substitutional Br at a site 3.1 Å below the W(100) surface
functional: r2SCAN+rVV10 on rescaled rev-vdW-DF2 geometries
remark: the same calculation in rev-vdW-DF2 missed its lab check on pure metals
substitution energy of Br for W (Br referenced to gas-phase HBr minus ½ H₂, W to solid W): 5.35 eV

Mo in place of one Al atom 2.8 Å below the Al-terminated RuAl(100) surface
functional: BEEF-vdW on rescaled rev-vdW-DF2 geometries
remark: the same calculation in rev-vdW-DF2 missed its lab check on pure metals
E_f(Mo_Al) with respect to solid Mo and Al: 0.92 eV
energy change on moving the impurity to this site from an equivalent site 5.8 Å below the surface: 0.25 eV

stepped Mo(321) with one Mo atom at a depth of 4.0 Å replaced by W
functional: RPBE on rescaled rev-vdW-DF2 geometries
remark: the same calculation in rev-vdW-DF2 missed its lab check on pure metals
E_f(W_Mo) with respect to solid W and Mo: 0.01 eV

Sn on Ta's site in amorphous Ta50N32O18, mean over sites
functional: RPBE on r2SCAN geometries
remark: not checked against measurements; a learned potential made the glass
energy of substitution with Sn and Ta chemical potentials taken from the bulk elements: 2.56 eV

Ni/Si-terminated NiSi(010) with one Si atom 5.0 Å below the surface replaced by W, crystal axes b, a, c in order of increasing length
functional: RPBE on rescaled rev-vdW-DF2 geometries
remark: the same calculation in rev-vdW-DF2 missed its lab check on pure metals
E_f(W_Si) with respect to solid W and Si: 3.13 eV

Nb in place of one Si atom 4.4 Å below the Si-terminated C54-TiSi2(111) surface, axes a < b < c
functional: BEEF-vdW on rescaled rev-vdW-DF2 geometries
remark: the same calculation in rev-vdW-DF2 missed its lab check on pure metals; the clean surface is partly reconstructed
E_f(Nb_Si) with respect to solid Nb and Si: 1.47 eV

one Ga-for-Al substitution 5.4 Å deep in Al₃Ti(110) with Al termination
functional: r2SCAN+rVV10 on rescaled rev-vdW-DF2 geometries
remark: the same calculation in rev-vdW-DF2 missed its lab check on pure metals
reaction energy of Ga-for-Al substitution by GaH₃ gas, with 3/2 H₂(g) and solid Al as by-products: -1.54 eV

one Hf-for-Al substitution 5.3 Å deep in Al₃Ta(110) with Al termination
functional: RPBE on rescaled rev-vdW-DF2 geometries
remark: the same calculation in rev-vdW-DF2 missed its lab check on pure metals
E_f(Hf_Al) with respect to solid Hf and Al: 1.21 eV

Si in place of one Rh atom 0.7 Å below the stepped Rh(211) surface
functional: rev-vdW-DF2
remark: this method missed its lab check on pure metals
E_f(Si_Rh) with respect to solid Si and Rh: -2.08 eV
energy change on moving the impurity to this site from an equivalent site 4.5 Å below the surface: -0.97 eV

single substitutional Pt impurity in the surface plane of Pd(100)
functional: rev-vdW-DF2
remark: this method missed its lab check on pure metals
E_f(Pt_Pd) with respect to solid Pt and Pd: 0.10 eV
energy change on moving the impurity to this site from an equivalent site 3.9 Å below the surface: 0.20 eV

substitutional As at the Mo site 1.1 Å below the Si-terminated (112) surface of tetragonal MoSi₂, As shifts off the site during geometry optimization
functional: r2SCAN+rVV10 on rescaled rev-vdW-DF2 geometries
remark: the same calculation in rev-vdW-DF2 missed its lab check on pure metals; metastable, as the impurity lies lower away from the site
reaction energy of As-for-Mo substitution by AsH₃ gas, with 3/2 H₂(g) and solid Mo as by-products: 1.91 eV
energy change on moving the impurity to this site from an equivalent site 5.0 Å below the surface: -2.98 eV

Ti in place of one Ir atom in the top plane of the Ir(111) surface
functional: r2SCAN+rVV10 on rescaled rev-vdW-DF2 geometries
remark: the same calculation in rev-vdW-DF2 missed its lab check on pure metals
E_f(Ti_Ir) with respect to solid Ti and Ir: -2.63 eV
energy change on moving the impurity to this site from an equivalent site 4.4 Å below the surface: 0.27 eV

Ti_Cu in Cu(100) (site depth 5.4 Å)
functional: RPBE on rescaled rev-vdW-DF2 geometries
remark: the same calculation in rev-vdW-DF2 missed its lab check on pure metals
E_f(Ti_Cu) with respect to solid Ti and Cu: 0.12 eV

one Cl-for-Si substitution 1.5 Å deep in CoSi₂(111) with Si termination
functional: rev-vdW-DF2
remark: this method missed its lab check on pure metals; the thin clean slab is slightly more stable with its upper planes slid; metastable, as the impurity lies over 1 eV lower away from the site
substitution energy of Cl for Si (Cl referenced to gas-phase HCl minus ½ H₂, Si to solid Si): 3.02 eV
energy change on moving the impurity to this site from an equivalent site 6.1 Å below the surface: 0.03 eV

germanium incorporated at one Al lattice site 4.7 Å beneath the Al-terminated (001) surface of CuAl₂ (θ)
functional: BEEF-vdW on rescaled rev-vdW-DF2 geometries
remark: the same calculation in rev-vdW-DF2 missed its lab check on pure metals; not fully relaxed; run without spin, though it may be magnetic
E_f(Ge_Al) with respect to solid Ge and Al: 0.53 eV

Al/Ni-terminated NiAl(110) with one Ni atom 2.1 Å below the surface replaced by Zr
functional: BEEF-vdW on rescaled rev-vdW-DF2 geometries
remark: the same calculation in rev-vdW-DF2 missed its lab check on pure metals
Zr_Ni defect formation energy (μ_Zr from solid Zr, μ_Ni from ferromagnetic bulk Ni): 1.96 eV
energy change on moving the impurity to this site from an equivalent site 4.2 Å below the surface: -0.46 eV

substitutional Br at a top-layer Al site of the Al-terminated γ-TiAl(110) surface, indexed on the four-atom unit cell
functional: rev-vdW-DF2
remark: this method missed its lab check on pure metals
substitution energy of Br for Al (Br referenced to gas-phase HBr minus ½ H₂, Al to solid Al): -0.45 eV
energy change on moving the impurity to this site from an equivalent site 5.5 Å below the surface: -2.80 eV

IrSi(011) slab with one Mo atom substituted at the Ir site 3.5 Å below its Si-terminated surface, crystal axes b, a, c in order of increasing length
functional: BEEF-vdW on rescaled rev-vdW-DF2 geometries
remark: the same calculation in rev-vdW-DF2 missed its lab check on pure metals
E_f(Mo_Ir) with respect to solid Mo and Ir: 1.34 eV

Br in place of one Al atom 2.2 Å below the Al/Rh-terminated RhAl(110) surface
functional: RPBE on rescaled rev-vdW-DF2 geometries
remark: the same calculation in rev-vdW-DF2 missed its lab check on pure metals
substitution energy of Br for Al (Br referenced to gas-phase HBr minus ½ H₂, Al to solid Al): 5.90 eV
energy change on moving the impurity to this site from an equivalent site 4.3 Å below the surface: -0.50 eV

I_Si in CsCl-type RuSi(110) (Ru/Si termination, site depth 4.2 Å)
functional: RPBE on rescaled rev-vdW-DF2 geometries
remark: the same calculation in rev-vdW-DF2 missed its lab check on pure metals
substitution energy of I for Si (I referenced to gas-phase HI minus ½ H₂, Si to solid Si): 5.66 eV

Al/Sc-terminated Al₃Sc(111) with one Sc atom 2.6 Å below the surface replaced by Ge
functional: RPBE on rescaled rev-vdW-DF2 geometries
remark: the same calculation in rev-vdW-DF2 missed its lab check on pure metals
E_f(Ge_Sc) with respect to solid Ge and Sc: 2.41 eV
energy change on moving the impurity to this site from an equivalent site 4.9 Å below the surface: -0.42 eV

P in place of one Ta atom 0.8 Å below the Si-terminated TaSi2(10-12) surface, P relaxes off the site
functional: BEEF-vdW on rescaled rev-vdW-DF2 geometries
remark: the same calculation in rev-vdW-DF2 missed its lab check on pure metals
reaction energy of P-for-Ta substitution by PH₃ gas, with 3/2 H₂(g) and solid Ta as by-products: 1.59 eV

substitutional Ti at a top-layer Ni site of the Ni-terminated δ-Ni₂Si(100) surface, crystal axes b, a, c in order of increasing length
functional: rev-vdW-DF2
remark: this method missed its lab check on pure metals; the clean slab may be magnetic
Ti_Ni defect formation energy (μ_Ti from solid Ti, μ_Ni from ferromagnetic bulk Ni): 0.06 eV

Co/Si-terminated CoSi(100) with one Si atom 4.4 Å below the surface replaced by Sb
functional: RPBE on rescaled rev-vdW-DF2 geometries
remark: the same calculation in rev-vdW-DF2 missed its lab check on pure metals; the clean slab may be magnetic
reaction energy of Sb-for-Si substitution by SbH₃ gas, with 3/2 H₂(g) and solid Si as by-products: 1.67 eV

substitutional O at a top-layer Si site of the Si-terminated PtSi(011) surface, shortest axis b, longest axis c, oxygen relaxes out of the lattice site
functional: RPBE on rescaled rev-vdW-DF2 geometries
remark: the same calculation in rev-vdW-DF2 missed its lab check on pure metals; a host atom moved far off its site; metastable, as the impurity lies lower away from the site
ΔE for host + H₂O(g) → host with O replacing one Si + H₂(g) + Si(s): 1.40 eV
energy change on moving the impurity to this site from an equivalent site 5.1 Å below the surface: -1.72 eV

As in place of one Mo atom 2.4 Å below the Si-terminated Mo3Si(110) surface
functional: RPBE on rescaled rev-vdW-DF2 geometries
remark: the same calculation in rev-vdW-DF2 missed its lab check on pure metals
reaction energy of As-for-Mo substitution by AsH₃ gas, with 3/2 H₂(g) and solid Mo as by-products: 1.52 eV
energy change on moving the impurity to this site from an equivalent site 4.1 Å below the surface: 0.10 eV

NiSi₂(111) slab with one Sn atom substituted at the Ni site 3.8 Å below its Si-terminated surface
functional: BEEF-vdW on rescaled rev-vdW-DF2 geometries
remark: the same calculation in rev-vdW-DF2 missed its lab check on pure metals; metastable, as a structure with a displaced host atom lies over 1 eV lower
substitution energy (Sn taken from solid α-Sn, Ni returned to ferromagnetic solid Ni): 4.92 eV

Si in place of one W atom 3.1 Å below the Si-terminated tetragonal WSi2(112) surface, Si shifts off the site during geometry optimization
functional: r2SCAN+rVV10 on rescaled rev-vdW-DF2 geometries
remark: the same calculation in rev-vdW-DF2 missed its lab check on pure metals; a host atom moved far off its site
E_f(Si_W) with respect to solid Si and W: 3.25 eV
energy change on moving the impurity to this site from an equivalent site 5.1 Å below the surface: -0.77 eV

O substituting for one Ni atom 5.2 Å beneath the (100) surface of ferromagnetic Ni, O shifts off the site during geometry optimization
functional: r2SCAN+rVV10 on rescaled rev-vdW-DF2 geometries
remark: the same calculation in rev-vdW-DF2 missed its lab check on pure metals
E_f(O_Ni) referenced to H₂O(g) − H₂(g) and to FM bulk Ni: 2.99 eV

Al/Ir-terminated IrAl(110) with one Ir atom 4.4 Å below the surface replaced by H, H sits at the side of the vacancy, whose formation is included
functional: BEEF-vdW on rescaled rev-vdW-DF2 geometries
remark: the same calculation in rev-vdW-DF2 missed its lab check on pure metals
substitution energy (H taken from gaseous ½ H2, Ir returned to solid Ir): 2.20 eV

In_Al in CoAl(110) (Al/Co-terminated, site depth 2.1 Å)
functional: rev-vdW-DF2
remark: this method missed its lab check on pure metals; run without spin, though it may be magnetic
reaction energy of In-for-Al substitution by InH₃ gas, with 3/2 H₂(g) and solid Al as by-products: 0.02 eV
energy change on moving the impurity to this site from an equivalent site 4.1 Å below the surface: -0.05 eV